Computed values

We ran r²SCAN+SOC on BeMgSi2As4 [I-42m] (on the lattice of BeMgGe2As4) and found that its calculated smallest direct gap is 0.514 eV.